Task: estimate the rev-vdW-DF2 result for Ta(CH3O)2(NH)(a) + H(a) → Ta(CH3O)(NH)(a) + CH3OH(a) on an ε-TaN(10-11) slab terminated by N atoms (remark: the saddle is only one stage's, and another may be higher; DFT didn't follow the whole path).
Answer: TS Ta···O distance (bond cleavage) 3.22 Å, dTS(O-H), forming bond 1.01 Å, transition-state imaginary-mode wavenumber with immobile slab atoms, sign dropped 92 1/cm, transition-state net Bader charge of the adsorbate 0.27 e and E_ZPE(TS) − E_ZPE(IS) 0.03 eV

Q: What does rev-vdW-DF2 give for the reaction TaCp(CO)* → Ta(Cp)* + CO* on Al-terminated Al3Ta(110) (remark: a much lower path may exist; an earlier saddle may be higher)?
A: The TS Ta···O distance (bond cleavage) is 2.76 Å, the transition-state imaginary-mode wavenumber with immobile slab atoms, sign dropped is 102 1/cm, the transition-state net Bader charge of the adsorbate is -1.66 e and the E_ZPE(TS) − E_ZPE(IS) is -0.03 eV.